DFT results

r2SCAN+rVV10 run on (Na, F) co-substituted perovskite SrZrO3 (1 Na on Sr sites and 1 F on O sites per 8 formula units), lowest arrangement found, stress-free, space group Pm, pseudocubic axes a ≤ b ≤ c (remark: not checked against measurements; the cell is polar, so this may be a frozen ferroelectric's response; includes local shifts around the defects) finished: ionic polarization from formal charges = 2.8 μC/cm²
r2SCAN+rVV10 run on 8-formula-unit perovskite BaTiO3 cell containing 2 N in place of O and 1 vacant O site, lowest arrangement found, stress-free, space group P1, pseudocubic axes a ≤ b ≤ c (remark: not checked against measurements; the cell is polar, so this may be a frozen ferroelectric's response; includes local shifts around the defects) finished: ionic polarization from formal charges = 19.8 μC/cm²
PBEsol run on rutile TiO2 with 1 In for Ti and 1 interstitial H in 16 formula units, lowest arrangement found, stress-free, space group P1, the ideal rutile cell's axes a ≤ b (remark: not checked against measurements; the rutile cell can't hold a distortion that may lower it; the cell is polar, so this may be a frozen ferroelectric's response; undoped rutile TiO2 comes out much too soft; includes local shifts around the defects) finished: ionic polarization from formal charges = 8.0 μC/cm²
r2SCAN+rVV10 run on rutile TiO2 with 1 Ti replaced by W and 2 O by N in a supercell of 16 formula units, lowest arrangement found, stress-free, space group Fmm2, the ideal rutile cell's axes a ≤ b (remark: not checked against measurements; the cell is polar, so this may be a frozen ferroelectric's response; undoped rutile TiO2 comes out much too soft; includes local shifts around the defects) finished: ionic polarization from formal charges = 13.4 μC/cm²
r2SCAN+rVV10 run on perovskite (SrZrO3)_8 cell with 1 O missing and Ga occupying 2 of the Zr positions, lowest arrangement found, stress-free, space group Amm2, pseudocubic axes a ≤ b ≤ c (remark: not checked against measurements; the cell is polar, so this may be a frozen ferroelectric's response; includes local shifts around the defects) finished: ionic polarization from formal charges = 1.0 μC/cm²
r2SCAN+rVV10 run on 8-formula-unit perovskite BaTiO3 supercell with 1 K for Ba and 1 Nb for Ti, one quasi-random cell, stress-free, space group Cm, pseudocubic axes a ≤ b ≤ c (remark: not checked against measurements; the cell is polar, so this may be a frozen ferroelectric's response; includes local shifts around the defects) finished: ionic polarization from formal charges = 21.8 μC/cm²
r2SCAN+rVV10 run on perovskite (BaZrO3)_8 cell with 1 O missing and In occupying 2 of the Zr positions, lowest arrangement found, stress-free, space group Pmm2, pseudocubic axes a ≤ b ≤ c (remark: not checked against measurements; the cell is polar, so this may be a frozen ferroelectric's response; its symmetry isn't settled; includes local shifts around the defects) finished: ionic polarization from formal charges = 1.0 μC/cm²
PBEsol run on rutile TiO2 with 1 Ti replaced by La and 1 O by Cl in a supercell of 16 formula units, lowest arrangement found, stress-free, space group Cm, the ideal rutile cell's axes a ≤ b (remark: not checked against measurements; the rutile cell can't hold a distortion that may lower it; functionals disagree on whether it's polar; the cell is polar, so this may be a frozen ferroelectric's response; its symmetry isn't settled; undoped rutile TiO2 comes out much too soft; includes local shifts around the defects) finished: ionic polarization from formal charges = 25.6 μC/cm²
PBEsol run on perovskite (BaZrO3)_8 cell with 1 O missing and Ca occupying 1 of the Zr positions, lowest arrangement found, stress-free, space group Pm, pseudocubic axes a ≤ b ≤ c (remark: not checked against measurements; the cell is polar, so this may be a frozen ferroelectric's response; includes local shifts around the defects) finished: ionic polarization from formal charges = 1.9 μC/cm²
r2SCAN+rVV10 run on 8-formula-unit perovskite BaZrO3 cell containing 2 Nd in place of Ba and 1 vacant Ba site, lowest arrangement found, stress-free, space group Pmm2, pseudocubic axes a ≤ b ≤ c (remark: not checked against measurements; the cell is polar, so this may be a frozen ferroelectric's response; includes local shifts around the defects) finished: ionic polarization from formal charges = 14.5 μC/cm²
PBEsol run on Ruddlesden-Popper Sr4Ti3O10 with 2 Sr replaced by La and 2 Ti replaced by Sc per 2 formula units, lowest arrangement found, stress-free, space group P1, the ideal Ruddlesden-Popper cell's axes a ≤ b (remark: not checked against measurements; the Ruddlesden-Popper cell can't hold tilts that may lower it; the cell is polar, so this may be a frozen ferroelectric's response; includes local shifts around the defects) finished: ionic polarization from formal charges = 1.6 μC/cm²
r2SCAN+rVV10 run on periodic (100) heterostructure of rutile-structured TiO2 and SnO2, 7 and 1 cation planes in turn, stress-free, space group P2/m, the ideal rutile cell's axes (remark: not checked against measurements; the rutile cell can't hold a distortion that may lower it; functionals disagree on whether it's polar; undoped rutile TiO2 comes out much too soft) finished: ionic polarization from formal charges = 0.0 μC/cm²
r2SCAN+rVV10 run on anatase TiO2 with 4 Zn for Ti and 8 Sb for Ti in 12 formula units, lowest arrangement found, stress-free, space group Cm, the ideal anatase cell's axes a ≤ b (remark: not checked against measurements; includes local shifts around the defects) finished: ionic polarization from formal charges = 2.0 μC/cm²
LDA run on Ca-alloyed RP Sr4Ti3O10 (2 Sr → Ca per 2 f.u.), lowest arrangement found, stress-free, space group Pc, the ideal Ruddlesden-Popper cell's axes a ≤ b (remark: not checked against measurements; the Ruddlesden-Popper cell can't hold tilts that may lower it; the cell is polar, so this may be a frozen ferroelectric's response; includes local shifts around the defects) finished: ionic polarization from formal charges = 7.7 μC/cm²
PBEsol run on anatase TiO2 supercell of 16 formula units with 1 Ti replaced by In and 1 Li added interstitially, lowest arrangement found, stress-free, space group P1, the ideal anatase cell's axes a ≤ b (remark: not checked against measurements; functionals give different space groups; the cell is polar, so this may be a frozen ferroelectric's response; includes local shifts around the defects) finished: ionic polarization from formal charges = 1.9 μC/cm²
PBEsol run on Sr-substituted rutile TiO2 (12-f.u. supercell, 1 Sr_Ti, 1 oxygen vacancy), lowest arrangement found, stress-free, space group P1, the ideal rutile cell's axes a ≤ b (remark: not checked against measurements; the rutile cell is probably only metastable; the rutile cell is partly reconstructed; the rutile cell can't hold a distortion that may lower it; the cell is polar, so this may be a frozen ferroelectric's response; undoped rutile TiO2 comes out much too soft; includes local shifts around the defects) finished: ionic polarization from formal charges = 54.0 μC/cm²
PBEsol run on rutile cell of 16 TiO2 formula units in which 1 Ga and 1 P occupy Ti sites, lowest arrangement found, stress-free, space group P1, the ideal rutile cell's axes a ≤ b (remark: not checked against measurements; the rutile cell can't hold a distortion that may lower it; the cell is polar, so this may be a frozen ferroelectric's response; undoped rutile TiO2 comes out much too soft; includes local shifts around the defects) finished: ionic polarization from formal charges = 13.4 μC/cm²